First-principles data

Crystal & Symmetry & System & Method & Remark & Calculated E$_{gap}$ [eV] & experimental value \\
\hline
Zr$_4$NiGa(100) slab & I422, No. 97 & 13.3 Å film & DFT-HSE06 & - & 0.0 & - \\
TaWMo$_2$(110) slab & P4/mmm, No. 123 & 4.5 Å film & r²SCAN+SOC & - & 0.0 & - \\
Zr3RhGa5 & P-62m & (10-10) surface, 22.9 Å film & DFT-HSE06 & - & 0.0 & - \\
TiSTe & P2/m, No. 10 & two-dimensional crystal, 2 layers & HSE06+D3(BJ) & - & 0.0 & - \\
sellaite (magnesium fluoride) & - & (100)-oriented surface, 13.9 Å film & r²SCAN+D4 & - & 7.5 & bulk MgF2 (P42/mnm): optical gap 11.8 eV (single crystal, approximate one-photon absorption edge) \\
Sc$_6$Al$_2$O(111) slab & Fm$\bar{3}$m, No. 225 & 5.1 Å film & DFT-HSE06 & - & 0.0 & - \\
Sr2Ca4SeTe5 & C2/m & - & revPBE0 & - & 3.1 & - \\
Ag2Cu3 & I4/mmm & (001) surface, 8.7 Å film & DFT-HSE06 & - & 0.0 & - \\
ScCr2Ga4 & I4/mmm & (101) surface, 3.9 Å film & PBEsol+DMFT & - & 0.0 & - \\
SnGe3S2TeSe & Cm & - & DFT-HSE06 & - & 0.3 & - \\
Ti$_3$Re$_8$Al & P3m1, No. 156 & - & DFT-HSE06 & - & 0.0 & - \\
Sr3PbCu2O6 & C2 & - & DFT-HSE06 & doubtful: the cells may be in different spin or electronic states, so their differences needn't come from the stated change & 2.3 & - \\
LiSrZnF$_6$ & P312, No. 149 & - & DFT-r2SCAN & - & 0.0 & - \\
RhCo$_5$Ni$_2$(100) slab & Pmmn, No. 59 & 6.0 Å film & DFT-PBEsol & - & 0.0 & - \\
CrNi$_5$C$_2$N$_2$ & Cm, No. 8 & - & DFT-PBEsol & - & 0.0 & - \\
PbSe$_2$ (lead diselenide) & Pa$\bar{3}$, No. 205 & (110)-oriented surface, 10.1 Å film & DFT-PBEsol & - & 0.9 & - \\
CsCl-type LuCd & Pm-3m & (110) surface, 7.7 Å film & rev-vdW-DF2 & - & 0.0 & - \\
Ir$_2$S$_3$ (iridium sesquisulfide) & Pbcn, No. 60 & - & DFT-HSE06 & - & 1.8 & - \\
CaSb2O4 & C2/m & sheet, 2 layers & rVV10 & - & 2.7 & - \\
ZnHg3Ge2Te8 & C2 & - & Hartree-Fock & - & 5.9 & - \\
PdAuCu$_3$(001) slab & C2/c, No. 15 & 6.5 Å film & DFT-PBEsol & - & 0.0 & - \\
IrPTe & P21/c & (001) surface, 6.0 Å film & N12-SX & - & 0.0 & - \\
LaSn & - & thin (001)-oriented layer, about 13 Å thick, with Eu for the outermost La & DFT-HSE06 & - & 0.0 & - \\
Sc$_6$TaO$_{12}$(10$\bar{1}$1) slab & R$\bar{3}$, No. 148 & 11.8 Å film & DFT-HSE06 & - & 0.0 & - \\
Nb$_4$N$_5$(110) slab & I4/m, No. 87 & 9.7 Å film & DFT-HSE06 & - & 0.0 & - \\
Bi$_2$InO$_4$F(010) slab & C2/m, No. 12 & 6.8 Å film & DFT-HSE06 & - & 3.3 & - \\
Cs$_2$CuAuCl$_2$Br$_4$(100) slab & I4/mmm, No. 139 & 7.5 Å film & HSEsol & - & 1.9 & - \\
Ca$_2$Sc$_3$InO$_8$ & Cm, No. 8 & - & DFT-HSE06 & - & 4.8 & - \\
celestine (SrSO4) & Pnma & (001) surface, 10.3 Å film & DFT-PBEsol & - & 5.3 & - \\
V5Ge & Cmmm & - & HISS & - & 0.0 & - \\
hexagonal Laves phase Be$_2$Re & - & - & DFT-HSE06 & - & 0.0 & - \\
TiSiC2 & P-4m2 & (100) surface, 7.9 Å film & HSE12s & - & 1.1 & - \\